Relaxed structures from a DFT study of the reaction SiH3CH3* → CH3* + SiH3* on Si-terminated C54-TiSi2(111) precovered with 3.9 (Cp) per nm²

They can include metastable forms and reference structures, such as a clean host or a free molecule. Learned potentials proposed many of the starting structures, and made any amorphous part.

A slab (C35H35Si64Ti32), relaxed in rev-vdW-DF2 with the first 40 atoms held:
166
Lattice="13.9682 0 0 -5.9337 13.0041 0 0 0 25" pbc="T T F"
Si 10.981 0.555 6
Si 1.509 2.181 6
Si 6.006 3.806 6
Si 10.502 5.432 6
Si 1.03 7.057 6
Si 5.526 8.683 6
Si -3.946 10.308 6
Si 0.551 11.934 6
Si 8.08 1.548 6.934
Si -1.392 3.174 6.934
Si 3.104 4.799 6.934
Si 7.601 6.425 6.934
Si -1.871 8.05 6.934
Si 2.625 9.676 6.934
Si 7.122 11.301 6.934
Si -2.35 12.927 6.934
Ti 13.449 0.798 7.256
Ti 3.977 2.423 7.256
Ti 8.473 4.049 7.256
Ti -0.999 5.674 7.256
Ti 3.498 7.3 7.256
Ti 7.994 8.925 7.256
Ti -1.478 10.551 7.256
Ti 3.019 12.176 7.256
Ti 6.051 0.165 8.19
Ti 10.548 1.791 8.19
Ti 1.076 3.416 8.19
Ti 5.572 5.042 8.19
Ti 10.068 6.667 8.19
Ti 0.597 8.293 8.19
Ti 5.093 9.918 8.19
Ti -4.379 11.544 8.19
Si 1.948 1.04 8.512
Si 6.445 2.666 8.512
Si 10.941 4.291 8.512
Si 1.469 5.917 8.512
Si 5.965 7.542 8.512
Si -3.506 9.168 8.512
Si 0.99 10.793 8.512
Si 5.486 12.419 8.512
Si 3.511 3.702 9.442
Si -1.472 7.004 9.439
Si 3.03 8.585 9.449
Si -1.936 11.853 9.436
Si 8.511 0.449 9.459
Si 12.992 2.098 9.456
Si 8.004 5.332 9.456
Si 7.527 10.219 9.455
Si 4.348 1.312 9.726
Si 8.838 2.908 9.738
Si 3.861 6.152 9.713
Si 8.35 7.797 9.732
Si 3.387 11.046 9.705
Si 7.874 12.68 9.739
Si -0.641 4.569 9.764
Si -1.094 9.466 9.862
Si -4.14 10.394 10.433
Si 0.939 7.177 10.524
Si 5.471 8.802 10.54
Si 0.517 12.043 10.507
Si 10.902 0.696 10.604
Si 1.427 2.285 10.602
Si 5.918 3.905 10.604
Si 10.464 5.566 10.562
Ti 1.857 4.784 11.121
Ti 6.336 6.419 11.136
Ti -3.148 8.054 11.14
Ti 5.842 11.284 11.122
Ti 6.824 1.5 11.16
Ti 11.334 3.179 11.161
Ti 1.373 9.654 11.189
Ti -3.621 12.858 11.18
Ti 13.315 0.912 11.895
Ti 3.835 2.489 11.899
Ti 8.313 4.089 11.908
Ti 3.463 7.36 11.892
Ti 3.029 12.267 11.886
Ti 7.928 9.003 11.984
Ti -1.056 5.755 12.058
Si 4.707 0.101 12.21
Si 4.369 4.942 12.244
Si 8.822 6.602 12.189
Si -0.708 8.395 12.241
Si 3.845 9.88 12.164
Si 9.345 1.746 12.293
Si -0.117 3.358 12.271
Si 8.198 11.597 12.287
Si -3.797 10.328 12.699
Si 0.763 11.916 12.847
Si 1.163 6.885 12.888
Si 10.517 5.04 12.987
Si 5.603 8.387 12.976
Si 11.123 0.226 13.156
Si 1.589 1.812 13.157
Si 6.115 3.425 13.176
Ti -1.396 10.641 13.361
H 3.602 7.193 13.888
C 2.542 7.055 14.318
H -1.676 6.885 14.63
H 2.697 0.444 14.694
H 2.666 4.818 14.711
C -1.804 5.809 14.724
C 7.367 9.063 14.749
H 7.651 10.109 14.656
H 3.4 10.886 14.669
H 5.028 1.922 14.839
H 9.305 8.008 14.806
H 5.959 11.672 14.834
C -0.797 4.853 14.889
H 0.271 5.047 14.871
C 8.224 7.974 14.901
C 1.886 1.122 15.013
H 7.646 1.267 15.003
C 5.835 2.65 15.011
C 10.872 5.137 14.972
C 5.991 8.583 14.97
H 2.225 9.187 15.02
C 5.105 12.355 14.977
C 2.506 5.811 15.128
C 3.796 11.723 15.241
C -1.399 3.61 15.265
C 11.203 3.777 15.35
C 7.451 6.825 15.263
C 2.258 8.134 15.288
H -0.209 8.534 15.287
H -2.899 8.745 15.321
C -0.785 9.454 15.313
C -2.195 9.57 15.346
H -5.722 12.605 15.262
C 7.143 2.125 15.448
H -0.849 2.685 15.424
H 10.019 5.669 15.401
H 7.828 5.813 15.4
C 6.123 7.191 15.352
H 5.205 9.233 15.369
C -0.24 10.766 15.393
C -2.531 10.947 15.453
H 0.814 11.014 15.48
H -3.535 11.356 15.544
C -1.325 11.689 15.479
H 10.47 3.004 15.568
H 5.288 6.535 15.59
H -1.232 12.767 15.591
C 0.763 0.438 15.689
H 3.141 2.846 15.819
C 5.559 3.781 15.919
H 4.659 4.391 15.896
C 11.173 0.366 16.035
C 2.305 2.17 15.971
H 12.042 1.001 16.159
C 3.203 12.359 16.299
C 2.208 6.142 16.421
C 7.615 2.928 16.454
C 2.06 7.577 16.521
C 6.633 3.945 16.75
H 2.22 12.148 16.72
C 10.032 0.374 16.791
C 0.542 1.041 16.896
H 8.576 2.83 16.955
C 1.489 2.123 17.064
H 2.075 5.438 17.242
H 1.813 8.119 17.434
H 6.744 4.725 17.503
H -0.223 0.763 17.621
H 9.829 1.029 17.637
H 1.54 2.779 17.933
